{"formula": "InRu₂Sc₂", "sg": "#71", "xc": "r²SCAN", "occupation n_3d per Sc atom": 1.7, "centre of gravity of the occupied Sc 3d states with respect to the Fermi energy [eV]": -1.89, "occupation n_4d per Ru atom": 7.5, "centre of gravity of the occupied Ru 4d states with respect to the Fermi energy [eV]": -2.15, "occupation n_5s per In atom": 1.2, "centre of gravity of the occupied In 5s states with respect to the Fermi energy [eV]": -6.34}
{"formula": "Ga₂GeMn₂", "sg": "#12", "xc": "r²SCAN", "occupation n_3d per Mn atom": 5.8, "centre of gravity of the occupied Mn 3d states with respect to the Fermi energy [eV]": -2.65, "occupation n_4s per Ga atom": 1.2, "centre of gravity of the occupied Ga 4s states with respect to the Fermi energy [eV]": -6.80, "occupation n_4p per Ga atom": 2.2, "centre of gravity of the occupied Ga 4p states with respect to the Fermi energy [eV]": -3.77}
{"formula": "EuIn₂Ni", "sg": "#63", "xc": "r²SCAN", "occupation n_5d per Eu atom": 1.8, "centre of gravity of the occupied Eu 5d states with respect to the Fermi energy [eV]": -2.77, "occupation n_4f per Eu atom": 6.8, "centre of gravity of the occupied Eu 4f states with respect to the Fermi energy [eV]": -0.31, "occupation n_3d per Ni atom": 8.9, "centre of gravity of the occupied Ni 3d states with respect to the Fermi energy [eV]": -1.60}
{"formula": "Cu₁₂Hf", "sg": "#139", "xc": "r²SCAN", "occupation n_5d per Hf atom": 3.1, "centre of gravity of the occupied Hf 5d states with respect to the Fermi energy [eV]": -2.80, "occupation n_3d per Cu atom": 9.8, "centre of gravity of the occupied Cu 3d states with respect to the Fermi energy [eV]": -3.20}
{"formula": "RbKOs2O8", "sg": "I-4m2", "xc": "r²SCAN", "occupation n_4p per Rb atom": 6.0, "mean energy of the filled rubidium 4p states measured from the valence band edge [eV]": -10.77, "occupation n_3p per K atom": 6.0, "mean energy of the filled potassium 3p states measured from the valence band edge [eV]": -13.60, "occupation n_5d per Os atom": 4.8, "mean energy of the filled osmium 5d states measured from the valence band edge [eV]": -7.54}
{"formula": "SrSn", "sg": "Cmcm", "xc": "r²SCAN", "occupation n_5s per Sn atom": 1.6, "centre of gravity of the occupied Sn 5s states with respect to the Fermi energy [eV]": -7.46, "occupation n_5p per Sn atom": 3.6, "centre of gravity of the occupied Sn 5p states with respect to the Fermi energy [eV]": -2.16}
{"formula": "GdFe2Si2", "sg": "I4/mmm", "xc": "r²SCAN", "occupation n_5d per Gd atom": 2.4, "centre of gravity of the occupied Gd 5d states with respect to the Fermi energy [eV]": -2.89, "occupation n_4f per Gd atom": 7.0, "centre of gravity of the occupied Gd 4f states with respect to the Fermi energy [eV]": -4.81, "occupation n_3d per Fe atom": 6.8, "centre of gravity of the occupied Fe 3d states with respect to the Fermi energy [eV]": -2.65}
{"formula": "CsNpO4", "sg": "P21/c", "xc": "r²SCAN", "occupation n_5p per Cs atom": 5.9, "mean energy of the filled cesium 5p states measured from the valence band edge [eV]": -6.38, "occupation n_6d per Np atom": 1.7, "mean energy of the filled neptunium 6d states measured from the valence band edge [eV]": -3.27, "occupation n_5f per Np atom": 3.6, "mean energy of the filled neptunium 5f states measured from the valence band edge [eV]": -1.95}
{"formula": "CoRuScZr", "sg": "#99", "xc": "r²SCAN", "occupation n_3d per Sc atom": 1.8, "centre of gravity of the occupied Sc 3d states with respect to the Fermi energy [eV]": -2.02, "occupation n_4d per Zr atom": 3.1, "centre of gravity of the occupied Zr 4d states with respect to the Fermi energy [eV]": -2.56, "occupation n_3d per Co atom": 7.8, "centre of gravity of the occupied Co 3d states with respect to the Fermi energy [eV]": -2.04}
{"formula": "C₂₃H₂₄Cl₂CoN₅O₂P", "sg": "#1", "xc": "r²SCAN+rVV10", "occupation n_2p per N atom": 3.3, "mean energy of the filled nitrogen 2p states measured from the valence band edge [eV]": -5.79, "occupation n_1s per H atom": 0.7, "mean energy of the filled hydrogen 1s states measured from the valence band edge [eV]": -6.66, "occupation n_3d per Co atom": 7.3, "mean energy of the filled cobalt 3d states measured from the valence band edge [eV]": -1.99}
{"formula": "BaCeN₂", "sg": "#194", "xc": "r²SCAN", "occupation n_5p per Ba atom": 5.9, "mean energy of the filled barium 5p states measured from the valence band edge [eV]": -12.57, "occupation n_5d per Ce atom": 1.8, "mean energy of the filled cerium 5d states measured from the valence band edge [eV]": -2.04, "occupation n_4f per Ce atom": 0.9, "mean energy of the filled cerium 4f states measured from the valence band edge [eV]": -0.85}
{"formula": "VFePt3", "sg": "C2/c", "xc": "r²SCAN", "occupation n_3d per V atom": 3.8, "centre of gravity of the occupied V 3d states with respect to the Fermi energy [eV]": -2.17, "occupation n_3d per Fe atom": 6.5, "centre of gravity of the occupied Fe 3d states with respect to the Fermi energy [eV]": -3.56, "occupation n_5d per Pt atom": 8.9, "centre of gravity of the occupied Pt 5d states with respect to the Fermi energy [eV]": -3.89}